Calculated properties

* Pb2TiSnO6 (space group Pmm2): DFT-PBE volume 13.8 Å³/atom